crystal, space group, theory, result
BaPdScSe3, P2_1/m, r2SCAN+rVV10, ⟨V_Bader⟩(Ba) 26.4 Å3; ⟨V_Bader⟩(Pd) 18.8 Å3; ⟨V_Bader⟩(Sc) 10.8 Å3; ⟨V_Bader⟩(Se) 31.4 Å3
Mg2IrCu3, R-3m, r2SCAN, ⟨V_Bader⟩(Mg) 6.0 Å3; ⟨V_Bader⟩(Ir) 28.4 Å3; ⟨V_Bader⟩(Cu) 15.4 Å3
Nb6Rh5Ir, Immm, r2SCAN, ⟨V_Bader⟩(Nb) 13.4 Å3; ⟨V_Bader⟩(Rh) 17.5 Å3; ⟨V_Bader⟩(Ir) 19.8 Å3
SrCaSnN, Cmcm, r2SCAN, ⟨V_Bader⟩(Sr) 20.1 Å3; ⟨V_Bader⟩(Ca) 14.3 Å3; ⟨V_Bader⟩(Sn) 39.2 Å3; ⟨V_Bader⟩(N) 21.5 Å3
Zr3Tc, Immm, r2SCAN, ⟨V_Bader⟩(Zr) 18.4 Å3; ⟨V_Bader⟩(Tc) 27.0 Å3
Sr2UMoO6, P21/c, r2SCAN+U, ⟨V_Bader⟩(Sr) 16.6 Å3; ⟨V_Bader⟩(U) 15.0 Å3; ⟨V_Bader⟩(Mo) 12.4 Å3; ⟨V_Bader⟩(O) 13.9 Å3
Ti3S4, P6_3/m, r2SCAN, ⟨V_Bader⟩(Ti) 9.4 Å3; ⟨V_Bader⟩(S) 24.0 Å3
ordered PdSn0.5Ge0.5, Pmn2_1, r2SCAN, ⟨V_Bader⟩(Pd) 18.1 Å3; ⟨V_Bader⟩(Sn) 19.1 Å3; ⟨V_Bader⟩(Ge) 15.8 Å3
La3Au2Sn4, C2/m, r2SCAN, ⟨V_Bader⟩(La) 24.4 Å3; ⟨V_Bader⟩(Au) 29.6 Å3; ⟨V_Bader⟩(Sn) 30.3 Å3
Mg3Cr2Al18, Fd-3m, r2SCAN, ⟨V_Bader⟩(Mg) 7.0 Å3; ⟨V_Bader⟩(Cr) 18.7 Å3; ⟨V_Bader⟩(Al) 17.5 Å3
Zr4IrAl, I422, r2SCAN, ⟨V_Bader⟩(Zr) 18.9 Å3; ⟨V_Bader⟩(Ir) 28.8 Å3; ⟨V_Bader⟩(Al) 17.5 Å3
Y2NiGa, P2_1/m, r2SCAN, ⟨V_Bader⟩(Y) 17.4 Å3; ⟨V_Bader⟩(Ni) 24.9 Å3; ⟨V_Bader⟩(Ga) 27.8 Å3